| formula | symmetry | case | functional | remark | result |
|---|---|---|---|---|---|
| Nb | Im-3m | free-standing 3.05 nm thick (110) film, 13 atomic layers | PBEsol on rescaled r²SCAN geometries | - | g(E_F), electronic density of states per atom at the Fermi level 1.40 states/(eV atom) |
| tetragonal CuAl2 | I4/mcm | C atoms randomly occupying interstitial sites, 11.9 defects per 100 lattice sites | r²SCAN on PBEsol geometries | - | g(E_F), electronic density of states per atom at the Fermi level 0.23 states/(eV atom) |
| cubic Ag | Fm-3m | freestanding 1.16-nm-thick (110)-oriented thin film, thickness of 8 atomic planes | RPBE on rescaled r²SCAN geometries | - | g(E_F), electronic density of states per atom at the Fermi level 0.307 states/(eV atom) |
| MoP | P-6m2 | free-standing 3.02 nm thick (0001) film, 19 atomic layers, both faces P-terminated | RPBE on rescaled r²SCAN geometries | - | g(E_F), electronic density of states per atom at the Fermi level 0.492 states/(eV atom) |
| orthorhombic TiSi2 | Fddd | random distribution of C on the Si sublattice, concentration 18% on the silicon sublattice, 11.9 per 100 sites overall | PBEsol | the lattice partly rebuilt itself on relaxing | g(E_F), electronic density of states per atom at the Fermi level 0.42 states/(eV atom) |
| cubic W | Im-3m | freestanding 1.11-nm-thick (100)-oriented thin film, thickness of 7 atomic planes | r2SCAN | the relaxation wasn't fully converged; magnetic here, unlike the bulk, perhaps spuriously; functionals differ widely on its moments | g(E_F), electronic density of states per atom at the Fermi level 0.773 states/(eV atom) |
| tetragonal W2N | I4_1/amd | random distribution of C on the N sublattice, concentration 9% on the nitrogen sublattice, 3.1 per 100 sites overall | r²SCAN on PBEsol geometries | - | g(E_F), electronic density of states per atom at the Fermi level 0.52 states/(eV atom) |
| orthorhombic IrSi | Pnma | freestanding 0.42-nm-thick (101)-oriented thin film, 6-atomic-layer slab, Ir-terminated on both sides, unrelaxed spacing of 0.21 Å to the subsurface Si layer | PBEsol on rescaled r²SCAN geometries | partly reconstructed from the ideal cut | g(E_F), electronic density of states per atom at the Fermi level 0.472 states/(eV atom) |
| cubic Ta | Im-3m | suspended 0.44 nm diameter [110]-oriented nanowire, 4 atoms in one repeat length | RPBE on rescaled r²SCAN geometries | run without spin, though it may be magnetic | g(E_F), electronic density of states per atom at the Fermi level 1.30 states/(eV atom) |
| HfAl | Cmcm | randomly placed Al atoms on Hf sites, 6.2 per 100 lattice sites, or 12% of the Hf sites | PBEsol | - | g(E_F), electronic density of states per atom at the Fermi level 0.55 states/(eV atom) |
| MoSi2 | I4/mmm | free-standing 0.68 nm thick (110) film, 3 atomic layers, with 5.6 Cl atoms/nm² adsorbed in an ordered layer on the top face | RPBE on rescaled r²SCAN geometries | - | Fermi-level DOS normalized per conductor atom 0.802 states/(eV atom) |
| cubic Co | Fm-3m | suspended 0.56 nm diameter [111]-oriented nanowire, 14 atoms in one repeat length | RPBE on rescaled PBEsol geometries | a lower magnetic state may have been missed | g(E_F), electronic density of states per atom at the Fermi level 1.41 states/(eV atom) |
| PdSi | Pnma | randomly placed Si vacancies, 6.2 per 100 lattice sites, or 12% of the Si sites | r²SCAN on PBEsol geometries | a cell changed shape, which a film might not allow | g(E_F), electronic density of states per atom at the Fermi level 0.25 states/(eV atom) |
| cubic CoSi2 | Fm-3m | freestanding 0.61-nm-thick (111)-oriented thin film, 6 atomic layers thick, terminated on each side by Si 0.77 Å above the next Co plane before relaxation, ordered top-side N adsorption at 8.2×10¹⁴ atoms/cm² | PBEsol on rescaled r²SCAN geometries | - | Fermi-level DOS normalized per conductor atom 0.499 states/(eV atom) |
| cubic HfN | Fm-3m | random distribution of B on the N sublattice, concentration 24% on the nitrogen sublattice, 12.0 per 100 sites overall | LDA on PBEsol geometries | - | g(E_F), electronic density of states per atom at the Fermi level 0.26 states/(eV atom) |
| orthorhombic PtSi | Pnma | suspended 0.64 nm diameter [100]-oriented nanowire, wire stoichiometry Pt6Si6, 12 atoms in the 1D unit cell | r2SCAN | partly reconstructed from the ideal cut | broadened density of states at the Fermi level (E_F in the band gap) 0.0039 states/(eV atom) |
| cubic Mo | Im-3m | freestanding 0.73-nm-thick (111)-oriented thin film, 8 atomic layers thick, top surface covered by an ordered hydrogen overlayer at 5.8 atoms nm⁻² | PBEsol on rescaled r²SCAN geometries | - | Fermi-level DOS normalized per conductor atom 0.724 states/(eV atom) |
| orthorhombic Ru2Si | Pnma | freestanding 0.62-nm-thick (001)-oriented thin film, 10-atomic-layer slab, Si-terminated on both sides, unrelaxed spacing of 0.24 Å to the subsurface Ru layer | PBEsol on rescaled r²SCAN geometries | - | g(E_F), electronic density of states per atom at the Fermi level 0.692 states/(eV atom) |
| cubic RhAl | Pm-3m | vacancies created by randomly removing Al atoms, concentration 6% on the aluminum sublattice, 2.8 per 100 sites overall | PBEsol | - | g(E_F), electronic density of states per atom at the Fermi level 0.15 states/(eV atom) |
| RuAl | Pm-3m | free-standing 1.9 nm thick (110) film, 9 atomic layers, with 7.9 N atoms/nm² adsorbed in an ordered layer on the top face | RPBE on rescaled r²SCAN geometries | - | Fermi-level DOS normalized per conductor atom 0.966 states/(eV atom) |
| amorphous Ti54C36N10 | - | melt-quenched | LDA on PBEsol geometries | some light atoms bonded to each other; a learned potential made the glass | electronic DOS N(ε_F) per atom 0.49 states/(eV atom) |
| cubic ZrN | Fm-3m | suspended 0.61 nm diameter [110]-oriented nanowire, wire stoichiometry Zr4N4, 8 atoms in the 1D unit cell | RPBE on rescaled r²SCAN geometries | - | broadened density of states at the Fermi level (E_F in the band gap) 0.154 states/(eV atom) |
| cubic NiAl | Pm-3m | O atoms randomly occupying interstitial sites, 2.8 defects per 100 lattice sites | r²SCAN on PBEsol geometries | not fully relaxed | g(E_F), electronic density of states per atom at the Fermi level 0.38 states/(eV atom) |
| cubic Ir | Fm-3m | freestanding 2.32-nm-thick (110)-oriented thin film, thickness of 17 atomic planes | r2SCAN | - | g(E_F), electronic density of states per atom at the Fermi level 1.04 states/(eV atom) |